First-principles data

When Cu2InSn [Amm2] is calculated with MS1 (remark: doubtful: it includes the strain energy of another functional's geometry), the total energy with respect to the Pmmn structure is 37.85 meV atom⁻¹.